First-principles data

* orthorhombic AsAlNP (Pmm2), lattice fixed to that of GaAlNP: optB88-vdW average DOS within approximately ±0.2 eV of the Fermi level 0.254 states/eV per atom, mean Fermi speed 5.959 10⁵ m/s
* cubic LiMgPdCd (F4̄3m): PBEsol average DOS within approximately ±0.2 eV of the Fermi level 0.354 states/eV per atom, mean Fermi speed 9.547 10⁵ m/s, G_VRH 27.05 GPa, E_Hill 72.51 GPa, elastic constant C11 88.19 GPa, elastic constant C12 69.32 GPa
* orthorhombic AlCu₃ (Pmmm), lattice fixed to that of NiCu₃: RPBE average DOS within approximately ±0.2 eV of the Fermi level 0.284 states/eV per atom
* tetragonal Ag₂CuIn (I4̄m2): r2SCAN average DOS within approximately ±0.2 eV of the Fermi level 0.273 states/eV per atom, G_VRH 22.26 GPa, E_Hill 62.26 GPa, elastic constant C11 112.0 GPa, elastic constant C12 94.59 GPa, elastic constant C13 98.51 GPa
* fcc Ag, sheared by +1.5% between the [001] and [110] axes: PBEsol (remark: doubtful) average DOS within approximately ±0.2 eV of the Fermi level 0.263 states/eV per atom, strain-induced change in total energy 0.147 meV/atom
* YB6 (Pm-3m), +3% biaxial strain in the (001) plane: r2SCAN average DOS within approximately ±0.2 eV of the Fermi level 0.126 states/eV per atom, strain-induced change in total energy 25.75 meV/atom, mean in-plane normal stress in the tension-positive convention 13.24 GPa
* trigonal PtNiAl₃ (P3m1): LDA (VWN) average DOS within approximately ±0.2 eV of the Fermi level 0.207 states/eV per atom
* tetragonal HfNbTiN₃ (I4mm): r2SCAN+SOC average DOS within approximately ±0.2 eV of the Fermi level 0.318 states/eV per atom
* β-CoAl, (001) biaxial strain, ε = -1.6%: PBE average DOS within approximately ±0.2 eV of the Fermi level 0.445 states/eV per atom, mean Fermi speed 3.171 10⁵ m/s, intraband plasma frequency ω_p (isotropic average) 4.034 eV, ω_p (basal plane) 3.859 eV, free-carrier plasma energy in the c direction 4.364 eV, (ρλ)_avg over directions 14.72 10⁻¹⁶ Ω m²
* tetragonal OsO₂ (P4₂/mnm): r2SCAN (remark: doubtful) average DOS within approximately ±0.2 eV of the Fermi level 0.374 states/eV per atom
* orthorhombic WNbCSi (Pmm2): revTPSS average DOS within approximately ±0.2 eV of the Fermi level 0.443 states/eV per atom, mean Fermi speed 4.013 10⁵ m/s
* Ge-I, (001) biaxial strain, ε = +1.5%: PBEsol (remark: doubtful) average DOS within approximately ±0.2 eV of the Fermi level 0.025 states/eV per atom